{"compound": "interstitial hydrogen in amorphous indium zinc oxide (In:Zn = 1:2)", "system": "model 4 (156 atoms/cell)", "method": "HSE06 (relaxed in HSE06)", "remark": "a learned potential made the glass; not checked against measurements; the RPA puts such levels lower in energy", "transition level below conduction band (+1/-1, between each charge's most stable site, counting only the hydride at -1) [eV]": -1.09, "transition level below conduction band (+1/-1, between each charge's most stable site) [eV]": -0.77}
{"compound": "N_O defect in melt-quenched amorphous InGaZnO4 (quench rate: 270 K/ps)", "system": "nearest neighbors of the original O atom: Ga (1.83 Å), Zn (2.02 Å), In (2.14 Å), In (2.21 Å)", "method": "DD-PBE0", "remark": "a learned potential made the glass; not checked against measurements, and a related check on crystals missed; a single hole may be bound too weakly; one site in one model", "transition level below conduction band (+1/0) [eV]": 1.65, "transition level below conduction band (0/-1) [eV]": 1.67, "transition level above valence band (+1/0) [eV]": 1.96, "transition level above valence band (0/-1) [eV]": 1.94}
{"compound": "an interstitial O2 molecule in amorphous In-Zn oxide (In:Zn = 1:1)", "system": "mean over sites beside voids", "method": "DD-PBE0", "remark": "a learned potential made the glass; not checked against measurements, and a related check on crystals missed", "transition level below conduction band (0/-2) [eV]": 0.75, "transition level below conduction band (-1/-2) [eV]": 0.57}
{"compound": "O interstitial in 10:1:1 (In:Ga:Zn) amorphous In-Ga-Zn oxide", "system": "peroxide configuration when the defect charge is 0, one O coordinated to In at 2.13 and 2.20 Å, the other to In at 2.14, 2.29 and 2.47 Å", "method": "HSE06 (relaxed in HSE06)", "remark": "a learned potential made the glass; not checked against measurements, and a related check on crystals missed; the RPA puts such levels lower in energy; one site in one model", "transition level below conduction band (0/-2) [eV]": 0.78}
{"compound": "amorphous indium gallium oxide (1:2 In:Ga) with one O replaced by N", "system": "O site, original bond lengths 1.82 Å (Ga), 2.10 Å (In), 2.21 Å (In)", "method": "HSE06", "remark": "a learned potential made the glass; not checked against measurements, and a related check on crystals missed; the RPA puts such levels lower in energy; one site in one model", "transition level below conduction band (+1/-1) [eV]": 1.21}
{"compound": "F on O's site in amorphous In-Ga-Zn oxide (In:Ga:Zn = 3:2:1)", "system": "at an O site originally bonded to Ga at 1.88 Å, Zn at 2.15 Å, In at 2.17 Å, Ga at 2.25 Å", "method": "HSE06", "remark": "a learned potential made the glass; not checked against measurements; one site in one model", "transition level below conduction band (+1/-1) [eV]": -0.41}
{"compound": "self-trapped holes (a peroxide at charge +2) in amorphous Ga-Zn oxide (Ga:Zn = 5:1)", "system": "on atoms within a few Å of an O site at the top of the valence band, originally bonded to Ga at 1.86 Å, Zn at 1.96 Å, Zn at 1.97 Å, Ga at 2.14 Å", "method": "HISS", "remark": "a learned potential made the glass; not checked against measurements, and a related check on crystals missed; one site in one model", "transition level below conduction band (+2/0) [eV]": 2.87, "transition level above valence band (+2/0) [eV]": 1.47}
{"compound": "F on O's site in amorphous In-Ga-Zn oxide (In:Ga:Zn = 2:1:1)", "system": "at an O site originally bonded to Ga at 1.87 Å, In at 2.05 Å, In at 2.14 Å", "method": "DD-PBE0", "remark": "a learned potential made the glass; not checked against measurements; one site in one model; includes a lasting rearrangement of the glass", "transition level below conduction band (+1/-1) [eV]": -0.09}
{"compound": "amorphous indium zinc oxide (2:1 In:Zn) with one O replaced by N", "system": "O site, first shell in the undefected cell: 2 Zn at 1.94, 2.03 Å + 2 In at 2.19, 2.20 Å", "method": "HISS", "remark": "a learned potential made the glass; not checked against measurements, and a related check on crystals missed; a single hole may be bound too weakly; one site in one model", "transition level below conduction band (+1/0) [eV]": 1.05, "transition level below conduction band (0/-1) [eV]": 0.89, "transition level above valence band (+1/0) [eV]": 1.72, "transition level above valence band (0/-1) [eV]": 1.89}
{"compound": "N-site Sb substitutional in a freestanding hexagonal BN sheet", "method": "HSE06", "remark": "the conduction band edge is a weakly bound state; such values missed their lab check", "transition level below conduction band (+1/0) [eV]": 5.67, "transition level below conduction band (0/-1) [eV]": 0.16}
{"compound": "amorphous indium gallium oxide (1:5 In:Ga) with one O replaced by F", "system": "at the oxygen site whose three bonds to gallium measured 1.84, 1.84 and 1.92 Å before defect formation", "method": "r2SCAN", "remark": "a learned potential made the glass; not checked against measurements; one site in one model", "transition level below conduction band (+1/-1) [eV]": -0.41}
{"compound": "O-vacancy defect in a-In-Ga-Zn-O of metal composition In:Ga:Zn = 1:4:1 (atomic)", "system": "model 5 (174 atoms/cell)", "method": "HSE06", "remark": "a learned potential made the glass; not checked against measurements; the RPA puts such levels lower in energy", "transition level below conduction band (+2/0, between each charge's most stable site) [eV]": 0.23}